{"formula": "Re3O4", "sg": "R-3m", "case": "at 3 GPa", "xc": "DFT (PBEsol)", "volumetric strain [%]": -0.893}
{"formula": "TiSnBa2O6", "sg": "P4/mmm", "case": "at 4 GPa", "xc": "DFT (PBE)", "volumetric strain [%]": -2.535}
{"formula": "TiMoS4", "sg": "P-6m2", "case": "at 4 GPa", "xc": "PBE+D3(BJ)", "volumetric strain [%]": -6.333}
{"formula": "WSn2SiO8", "sg": "R3m", "case": "at 2 GPa", "xc": "r2SCAN meta-GGA", "volumetric strain [%]": -2.873}
{"formula": "ZrTiS4", "sg": "P-4m2", "case": "at 12 GPa", "xc": "DFT-LDA", "volumetric strain [%]": -8.799}
{"formula": "Na5PF2", "sg": "P4/mmm", "case": "at 9 GPa", "xc": "r2SCAN+D3(BJ)", "volumetric strain [%]": -22.93}
{"formula": "Al2InF9", "sg": "P4/mmm", "case": "at 6 GPa", "xc": "DFT (PBEsol)", "volumetric strain [%]": -4.707}
{"formula": "ordered Ta0.5Nb0.5N", "sg": "P-6m2", "case": "at 12 GPa", "xc": "DFT (PBEsol)", "volumetric strain [%]": -3.130}
{"formula": "ordered CoGe0.25Si0.75", "sg": "R3", "case": "at 3 GPa", "xc": "r2SCAN meta-GGA", "volumetric strain [%]": -1.261}
{"formula": "VNbTaN3", "sg": "P3m1", "case": "at 8 GPa", "xc": "DFT (PBEsol)", "volumetric strain [%]": -2.186}
{"formula": "MoTaN2", "sg": "P-6m2", "case": "at 6 GPa", "xc": "DFT (PBE)", "volumetric strain [%]": -1.734}
{"formula": "In3Al3N4P2", "sg": "P3m1", "case": "at 6 GPa", "xc": "r2SCAN meta-GGA", "volumetric strain [%]": -4.431}
{"formula": "ordered Mg0.2Zn0.8O", "sg": "R3m", "case": "at 20 GPa", "xc": "DFT (PBEsol)", "volumetric strain [%]": -10.58}
{"formula": "ordered InAs0.4Sb0.6", "sg": "R3m", "case": "at 2 GPa", "xc": "DFT (PBE)", "volumetric strain [%]": -4.373}
{"formula": "SnLa2N2S2", "sg": "P-6m2", "case": "at 2 GPa", "xc": "r2SCAN meta-GGA", "volumetric strain [%]": -2.092}
{"formula": "NiAs-type MoN", "case": "at 10 GPa", "xc": "DFT (PBE)", "volumetric strain [%]": -2.678}
{"formula": "TiSi5N8", "sg": "I-4", "case": "at 6 GPa", "xc": "DFT-LDA", "volumetric strain [%]": -2.307}
{"formula": "Pb2CoZnS4", "sg": "P4/mmm", "case": "at 2 GPa", "xc": "DFT (PBEsol)", "volumetric strain [%]": -4.084}
{"formula": "AlCuAg2", "sg": "P4/mmm", "case": "at 16 GPa", "xc": "DFT (PBEsol)", "volumetric strain [%]": -9.277}
{"formula": "Pd2Ge", "sg": "P63/mmc", "case": "at 5 GPa", "xc": "DFT (PBEsol)", "volumetric strain [%]": -2.596}
{"formula": "BaPbSr2Hf4O12", "sg": "I4/mmm", "case": "at 15 GPa", "xc": "DFT (PBE)", "volumetric strain [%]": -7.613}
{"formula": "PbTlClI2", "sg": "P4/mmm", "case": "at 4.5 GPa", "xc": "DFT (PBEsol)", "volumetric strain [%]": -14.07}
{"formula": "CdSnSe2", "sg": "P-6m2", "case": "at 6 GPa", "xc": "r2SCAN+rVV10", "volumetric strain [%]": -20.12}
{"formula": "ordered W0.5Mo0.5O3", "sg": "P4/mmm", "case": "at 7.5 GPa", "xc": "DFT (PBE)", "volumetric strain [%]": -3.154}
{"formula": "ordered Hg0.5Zn0.5S", "sg": "P3m1", "case": "at 1 GPa", "xc": "DFT (PBEsol)", "volumetric strain [%]": -1.468}
{"formula": "AlHgO2", "sg": "R-3m", "case": "at 2 GPa", "xc": "DFT (PBEsol)", "volumetric strain [%]": -1.451}
{"formula": "alpha-V2O5", "sg": "Pmmn", "case": "at 1 GPa", "xc": "PBE+D3(BJ)", "volumetric strain [%]": -2.191}
{"formula": "TlAuCs2I6", "sg": "P4/mmm", "case": "at 2 GPa", "xc": "r2SCAN meta-GGA", "volumetric strain [%]": -8.620}
{"formula": "TaWSe2Te2", "sg": "P3m1", "case": "at 8 GPa", "xc": "rev-vdW-DF2", "volumetric strain [%]": -11.61}
{"formula": "ordered Sn0.5Ge0.5Pb2", "sg": "P3m1", "case": "at 1 GPa", "xc": "r2SCAN meta-GGA", "volumetric strain [%]": -2.709}
{"formula": "SnCdS2", "sg": "P4mm", "case": "at 1 GPa", "xc": "rev-vdW-DF2", "volumetric strain [%]": -4.077}
{"formula": "Lu2Sc2Si3", "sg": "P-6m2", "case": "at 4 GPa", "xc": "DFT (PBEsol)", "volumetric strain [%]": -5.145}